Within DFT (PBEsol), a neutral Mg vacancy (site 2 of 4) in Mg7La (P4/mmm) (under +2% of biaxial strain in the (001) plane, 64-atom cell) is found to have a density of states within about 0.4 eV of the Fermi level of 0.568 states/eV per atom.
A neutral calcium vacancy in calcium copper phosphide CaCuP (P6$_3$/mmc, No. 194) (cell size N$_{atoms}$ = 24) was studied in DFT-LDA, where its density of states within about 0.4 eV of the Fermi level equals 0.232 states/eV per atom.
A substitutional hafnium impurity at the titanium site in titanium molybdenum nitride TiMoN$_2$ (P$\bar{3}$m1, No. 164) (1 of 9 replaced) was studied in DFT-LDA, where its density of states within about 0.4 eV of the Fermi level equals 0.340 states/eV per atom.
A substitutional scandium impurity at the molybdenum site in MoVS$_2$Se$_2$ (P$\bar{6}$m2, No. 187) ((0001) biaxial strain ε$_∥$ = +2.4% (ordered-cell indexing), 1 of 4 sublattice sites) was studied in PBE+D3(BJ), where its density of states within about 0.4 eV of the Fermi level equals 0.476 states/eV per atom, its spin polarisation near the Fermi level equals -6.59 %, its net spin moment of the cell equals 3.88 μB and its largest spin moment on one atom equals 0.864 μB.
Ge substituting for Si in Li15Si4 (I-43d) (1 in 8) was studied in DFT (PBEsol) (remark: doubtful), where its density of states within about 0.4 eV of the Fermi level equals 0.247 states/eV per atom.
Within PBE+D3(BJ), W substituting for Nb in NbMoS4 (P-6m2) (under +3% of biaxial strain in the (0001) plane, 1 in 4) is found to have a density of states within about 0.4 eV of the Fermi level of 0.304 states/eV per atom.
Within r2SCAN meta-GGA, a substitutional zinc impurity at the silicon site (site 4 of 4) in hafnium titanium iridium silicide HfTiIr$_2$Si$_4$ (Pm, No. 6) (with 25% zinc and +2% equibiaxial strain parallel to (001) in the ordered crystal's frame) is found to have a density of states within about 0.4 eV of the Fermi level of 0.347 states/eV per atom.
Within DFT-LDA, In4NAs2Sb (Pmm2) is found to have a density of states within about 0.4 eV of the Fermi level of 0.179 states/eV per atom.
A substitutional antimony impurity at the tin site (next to 3 Ge and 1 Si) in Sn$_2$SiGe$_3$ (P3m1, No. 156) (1 of 8 replaced) was studied in r2SCAN meta-GGA, where its density of states within about 0.4 eV of the Fermi level equals 0.187 states/eV per atom.
Within TPSS, a neutral Sb vacancy in rhombohedral Sb (R-3m) (32-atom cell) is found to have a density of states within about 0.4 eV of the Fermi level of 0.349 states/eV per atom.
NiPd$_2$PtSi$_3$Ge (Pm, No. 6) was studied in DFT (PBEsol), where its density of states within about 0.4 eV of the Fermi level equals 0.274 states/eV per atom and its energy of mixing from PtPd2NiGe4 and PtPd2NiSi4 in the Pm structure equals -1.310 meV/atom.
Within PW91, Bi substituting for Si (next to 4 Hf and 4 Si) in HfSi2 (C2/c) (1 in 20) is found to have a density of states within about 0.4 eV of the Fermi level of 0.292 states/eV per atom.
A neutral lutetium vacancy in lutetium telluride LuTe$_2$ (P4/nmm, No. 129) (cell size N$_{atoms}$ = 24) was studied in DFT (PBEsol) (remark: doubtful), where its density of states within about 0.4 eV of the Fermi level equals 0.367 states/eV per atom.
A substitutional hafnium impurity at the titanium site (next to 3 S and 3 Se) in Ti$_3$SeS$_2$ (P$\bar{6}$m2, No. 187) (1 of 12 replaced) was studied in AM05, where its density of states within about 0.4 eV of the Fermi level equals 0.359 states/eV per atom.
A neutral germanium vacancy in Si$_4$C$_3$Ge (Pmm2, No. 25) (cell size N$_{atoms}$ = 32) was studied in r2SCAN meta-GGA, where its density of states within about 0.4 eV of the Fermi level equals 0.063 states/eV per atom.
Within optB86b-vdW, a neutral V vacancy in V3Al (Pm-3n) (32-atom cell) is found to have a density of states within about 0.4 eV of the Fermi level of 1.333 states/eV per atom.
Within DFT (PBE), a neutral hydrogen interstitial in thallium tungsten chloride Tl$_2$WCl$_6$ (Fm$\bar{3}$m, No. 225) (cell size N$_{atoms}$ = 36) (remark: doubtful) is found to have a density of states within about 0.4 eV of the Fermi level of 0.813 states/eV per atom.
Sc substituting for Ta in TaRe (Cmmm) (1 in 16) was studied in DFT (PBEsol), where its density of states within about 0.4 eV of the Fermi level equals 0.506 states/eV per atom.
Within DFT (PBEsol), a neutral Co vacancy in B2 CoFe (Pm-3m) (32-atom cell) (remark: doubtful) is found to have a density of states within about 0.4 eV of the Fermi level of 0.701 states/eV per atom and a spin polarisation near the Fermi level of -53.22 %.
A substitutional arsenic impurity at the silicon site in Cr3Si-type Mo$_3$Si (1 of 8 replaced) was studied in DFT (PBE), where its density of states within about 0.4 eV of the Fermi level equals 0.508 states/eV per atom.
A neutral Ge vacancy (next to 2 Ge and 6 Pt) in Pt8Ge3Si5 (Pm) (32-atom cell) was studied in r2SCAN meta-GGA, where its density of states within about 0.4 eV of the Fermi level equals 0.232 states/eV per atom.
Within DFT-LDA, Y substituting for Hf in HfIr3 (Pm-3m) (1 in 8) is found to have a density of states within about 0.4 eV of the Fermi level of 0.746 states/eV per atom.
the Ta-W-Al compound Ta$_3$W$_3$Al$_2$ (R32, No. 155) was studied in SCAN (remark: doubtful), where its density of states within about 0.4 eV of the Fermi level equals 0.711 states/eV per atom.
A substitutional arsenic impurity at the selenium site in ZrSeTe (P$\bar{3}$m1, No. 164) (1 of 8 replaced) was studied in PBE+D3(BJ), where its density of states within about 0.4 eV of the Fermi level equals 0.280 states/eV per atom.
Within DFT (PBEsol), a substitutional bismuth impurity at the antimony site in barium platinum antimonide BaPtSb (P$\bar{6}$m2, No. 187) (1 of 8 replaced) (remark: doubtful) is found to have a density of states within about 0.4 eV of the Fermi level of 0.564 states/eV per atom.
Si substituting for Ge in simple cubic Ge (Pm-3m) (1 in 32) was studied in BLYP, where its density of states within about 0.4 eV of the Fermi level equals 0.453 states/eV per atom.
A neutral tungsten antisite on the aluminum site (next to 8 Al and 4 W) in W-Mo-Cu-Al compound WMoCuAl$_5$ (P4/mmm, No. 123) (cell size N$_{atoms}$ = 32) was studied in DFT (PBEsol), where its density of states within about 0.4 eV of the Fermi level equals 0.282 states/eV per atom.
Ta2W4C3N3 (Cm) was studied in DFT (PBEsol), where its density of states within about 0.4 eV of the Fermi level equals 0.174 states/eV per atom and its energy of mixing from TaW2N3 and TaW2C3 in the Amm2 structure equals -166.4 meV/atom.
Tin at a substitutional site in hcp Cd (+2% biaxial strain in the (0001) plane, 1/36 doping) was studied in DFT (PBEsol), where its density of states within about 0.4 eV of the Fermi level equals 0.367 states/eV per atom.
Within DFT (PBEsol), Nb$_2$TiZrHf$_2$N$_6$ (C2, No. 5) is found to have a density of states within about 0.4 eV of the Fermi level of 0.355 states/eV per atom and an energy of mixing from HfTiNbN3 and HfZrNbN3 in the Imm2 structure of 3.690 meV/atom.
the tungsten ruthenium iridium oxide WRuIr$_2$O$_8$ (Cmmm, No. 65) was studied in optB88-vdW, where its density of states within about 0.4 eV of the Fermi level equals 0.387 states/eV per atom.
Within DFT (PBEsol), a substitutional iron impurity at the manganese site in strontium manganese cobalt arsenide SrMnCoAs$_2$ (I$\bar{4}$m2, No. 119) (1 of 5 replaced) (remark: doubtful) is found to have a density of states within about 0.4 eV of the Fermi level of 0.698 states/eV per atom, a spin polarisation near the Fermi level of -16.53 %, a net spin moment of the cell of 3.022 μB and a largest spin moment on one atom of 1.371 μB.